First-principles data

Task: estimate the DFT (r2SCAN) result for interstitial B at the Σ5 (310)[001] symmetric tilt grain boundary in θ-CuAl2 (1.1 solute atoms/nm²) (remark: not checked against measurements; may include another fault beside the boundary).
Answer: lowest segregation energy relative to the same kind of site in bulk CuAl$_2$ (negative if bound) -0.31 eV